- VPd₃Au₁₂ [P4/mmm, #123], neutral palladium-on-gold antisite (Pd_Au) (site 2 of 5), supercell of 32 atoms: r2SCAN meta-GGA avg. 1NN radial relaxation around the defect (+ outward, − inward) -0.022 Å, maximum atomic displacement in the host lattice 0.036 Å
- AlSnS2 [R-3m], neutral Al vacancy, 28-atom cell: r2SCAN meta-GGA avg. 1NN radial relaxation around the defect (+ outward, − inward) 0.034 Å, maximum atomic displacement in the host lattice 1.811 Å
- LaIrZn [Pnma, #62], neutral lanthanum-on-iridium antisite (La_Ir), supercell of 24 atoms: r2SCAN meta-GGA avg. 1NN radial relaxation around the defect (+ outward, − inward) 0.208 Å, maximum atomic displacement in the host lattice 0.347 Å
- LaYFe₂CGe₂ [Cm, #8], neutral vacancy on the germanium sublattice (V_Ge) (site 1 of 2), supercell of 28 atoms: r2SCAN meta-GGA (remark: doubtful) avg. 1NN radial relaxation around the defect (+ outward, − inward) -0.135 Å, maximum atomic displacement in the host lattice 0.243 Å
- Ge4SiC [I-4m2], neutral Si-on-Ge antisite (next to 2 Ge and 2 Si), 30-atom cell: r2SCAN meta-GGA avg. 1NN radial relaxation around the defect (+ outward, − inward) -0.031 Å, maximum atomic displacement in the host lattice 0.035 Å
- Zr₂FeAl₃ [R3̄m, #166], neutral zirconium-on-iron antisite (Zr_Fe), supercell of 24 atoms: r2SCAN meta-GGA (remark: doubtful: the result may have an error that comes from the set-up or the analysis) avg. 1NN radial relaxation around the defect (+ outward, − inward) 0.130 Å
- CoPTe [Pmn2₁, #31], neutral tellurium-on-phosphorus antisite (Te_P), supercell of 24 atoms: r2SCAN meta-GGA avg. 1NN radial relaxation around the defect (+ outward, − inward) 0.147 Å, maximum atomic displacement in the host lattice 0.238 Å
- 2H-niobium ditelluride, neutral tellurium-on-niobium antisite (Te_Nb), supercell of 24 atoms: r2SCAN+D3(BJ) avg. 1NN radial relaxation around the defect (+ outward, − inward) 0.180 Å, maximum atomic displacement in the host lattice 0.280 Å
- Nb₃W₃Mo₂ [R3̄m, #166], neutral molybdenum-on-tungsten antisite (Mo_W) (next to 6 Nb and 2 W), supercell of 32 atoms: r2SCAN meta-GGA avg. 1NN radial relaxation around the defect (+ outward, − inward) -0.005 Å, maximum atomic displacement in the host lattice 0.007 Å
- Au₂Cu₃InSn₆ [P3̄m1, #164], neutral vacancy on the tin sublattice (V_Sn) (site 2 of 3), supercell of 36 atoms: r2SCAN meta-GGA avg. 1NN radial relaxation around the defect (+ outward, − inward) 0.048 Å, maximum atomic displacement in the host lattice 0.186 Å
- Ca₈As₅P [I4̄, #82], neutral vacancy on the calcium sublattice (V_Ca) (site 1 of 2), supercell of 28 atoms: r2SCAN meta-GGA avg. 1NN radial relaxation around the defect (+ outward, − inward) 0.017 Å, maximum atomic displacement in the host lattice 1.774 Å
- Lu₂AlNbO₇ [Cm, #8], neutral vacancy on the lutetium sublattice (V_Lu), supercell of 33 atoms: HSE06 hybrid DFT avg. 1NN radial relaxation around the defect (+ outward, − inward) 0.212 Å, maximum atomic displacement in the host lattice 0.498 Å
- Ca₃TaO₆ [R3̄, #148], neutral calcium-on-tantalum antisite (Ca_Ta) (site 2 of 2), supercell of 40 atoms: r2SCAN meta-GGA avg. 1NN radial relaxation around the defect (+ outward, − inward) 0.270 Å, maximum atomic displacement in the host lattice 0.315 Å
- Ba₂Au₄AlGe₃ [P4̄m2, #115], neutral aluminum-on-gold antisite (Al_Au) (site 3 of 3), supercell of 30 atoms: r2SCAN meta-GGA avg. 1NN radial relaxation around the defect (+ outward, − inward) 0.000 Å, maximum atomic displacement in the host lattice 0.068 Å
- Mo₃IrPtAl₃ [R3, #146], neutral iridium-on-aluminum antisite (Ir_Al), supercell of 32 atoms: r2SCAN meta-GGA avg. 1NN radial relaxation around the defect (+ outward, − inward) 0.009 Å, maximum atomic displacement in the host lattice 0.109 Å
- MnFeGe [P6̄2m, #189], neutral vacancy on the germanium sublattice (V_Ge) (next to 6 Fe and 3 Mn), supercell of 27 atoms: GGA-PBEsol avg. 1NN radial relaxation around the defect (+ outward, − inward) -0.202 Å, maximum atomic displacement in the host lattice 0.816 Å
- Ti₃CuGa₃ [C2/m, #12], neutral vacancy on the gallium sublattice (V_Ga) (next to 4 Ga and 7 Ti), supercell of 42 atoms: r2SCAN meta-GGA avg. 1NN radial relaxation around the defect (+ outward, − inward) -0.041 Å, maximum atomic displacement in the host lattice 0.208 Å
- CsCO₃ [R3̄c, #167], neutral vacancy on the carbon sublattice (V_C), supercell of 40 atoms: GGA-PBEsol avg. 1NN radial relaxation around the defect (+ outward, − inward) -0.449 Å, maximum atomic displacement in the host lattice 0.449 Å
- Al₃BP₂As₂ [Pmm2, #25], neutral vacancy on the boron sublattice (V_B), supercell of 72 atoms: r2SCAN meta-GGA avg. 1NN radial relaxation around the defect (+ outward, − inward) 0.131 Å, maximum atomic displacement in the host lattice 0.303 Å
- MgSc₂Zn [P4mm, #99], neutral vacancy on the zinc sublattice (V_Zn), supercell of 32 atoms: r2SCAN meta-GGA avg. 1NN radial relaxation around the defect (+ outward, − inward) -0.004 Å, maximum atomic displacement in the host lattice 0.073 Å
- TaCo6Al5 [Cmmm], neutral Co vacancy (8-fold site), 36-atom cell: GGA-PBEsol avg. 1NN radial relaxation around the defect (+ outward, − inward) -0.067 Å, maximum atomic displacement in the host lattice 0.099 Å
- Hg3STe2 [Cm], neutral S vacancy, 36-atom cell: r2SCAN meta-GGA avg. 1NN radial relaxation around the defect (+ outward, − inward) -0.264 Å, maximum atomic displacement in the host lattice 1.245 Å
- Mn3AgN [P-4m2], neutral N-on-Ag antisite, 30-atom cell: r2SCAN meta-GGA avg. 1NN radial relaxation around the defect (+ outward, − inward) -0.223 Å, maximum atomic displacement in the host lattice 2.471 Å
- HgAl₂S₄ [I4̄, #82], neutral vacancy on the sulfur sublattice (V_S), supercell of 35 atoms: r2SCAN meta-GGA avg. 1NN radial relaxation around the defect (+ outward, − inward) -0.396 Å, maximum atomic displacement in the host lattice 1.451 Å